DFT results

crystal  symmetry  system  functional  result
cubic LaYAuZn  F-43m, cubic  197Au Mössbauer parameters  DFT (r2SCAN)  Mössbauer quadrupole splitting of gold 0.00 mm/s
monoclinic Sr2Ca3Si4  P2_1/c, monoclinic  -  DFT (r2SCAN)  average volume of strontium atoms by Bader partitioning 21.6 Å3; average volume of calcium atoms by Bader partitioning 15.4 Å3; average volume of silicon atoms by Bader partitioning 39.2 Å3
triclinic CsPt(SO4)2  P-1, triclinic  -  DFT (r2SCAN)  S–O nearest-neighbor distance 1.44 Å; Pt–O nearest-neighbor distance 1.96 Å; Cs–O nearest-neighbor distance 3.15 Å
orthorhombic rubidium tetrachlorocuprate  Cmce, orthorhombic  -  r2SCAN+U+rVV10  magnetization M 0.14 μ_B/atom
orthorhombic C12H6N2O4Pb  Pmn2_1, orthorhombic  -  r2SCAN+rVV10  stiffness coefficient c44 11.3 GPa; stiffness coefficient c55 16.7 GPa; stiffness coefficient c66 2.7 GPa
hexagonal Hf6RuSb2  P-62m, hexagonal  -  DFT (r2SCAN)  mean imaginary dielectric constant ε₂ due to interband transitions at wavelengths of 800 to 2500 nm 34
Ni2Zn3Si  Fd-3m  -  DFT (r2SCAN)  n(Ni 3d) per atom summed over filled states 9.0; Ni 3d-band center vs. E_F (occupied states) -2.49 eV; n(Zn 3d) per atom summed over filled states 10; Zn 3d-band center vs. E_F (occupied states) -7.70 eV; n(Si 3p) per atom summed over filled states 3.5; Si 3p-band center vs. E_F (occupied states) -4.95 eV
TlNiAsO4  R-3  -  r2SCAN+U  energy above hull (E_hull) 0.0 meV/atom; density 6.15 g/cm³; E_form (SOC) -1.344 eV per atom
rhombohedral LiIrF6  R-3, rhombohedral  -  DFT (r2SCAN)  magnetization M 0.00 μ_B/atom
orthorhombic CuScSnSe3  Cmcm, orthorhombic  -  r2SCAN with spin–orbit coupling  valence-band spin splitting 0.00 meV; k-linear spin-splitting coefficient of the valence band 0.00 eV Å; spin splitting of the conduction band 0.00 meV; conduction band spin splitting parameter α_c 0.00 eV Å
monoclinic C10H14N2O8P2Zn2  P2_1/c, monoclinic  -  r2SCAN+rVV10  Zn–O nearest-neighbor distance 1.90 Å
CrNi14Al  P4/mmm  -  DFT (r2SCAN)  average Bader charge of Cr 0.84 e; average Bader charge of Ni -0.21 e; average Bader charge of Al 2.07 e
triclinic ScSe2  P-1, triclinic  -  r2SCAN+rVV10  CBM effective mass 0.51 m_0
C5H5Cl2CuNO  P21/c  -  r2SCAN+rVV10  stiffness coefficient c44 6.5 GPa; stiffness coefficient c55 10.4 GPa; stiffness coefficient c66 11.9 GPa; stiffness coefficient c15 -5.5 GPa; stiffness coefficient c25 -5.4 GPa; stiffness coefficient c35 0.0 GPa
orthorhombic RaSiN2  Cmce, orthorhombic  -  DFT (r2SCAN)  CBM effective mass 0.31 m_0
trigonal La2ScP3  P-3m1, trigonal  -  hybrid DFT (HSE06)  theoretical E_g 0.00 eV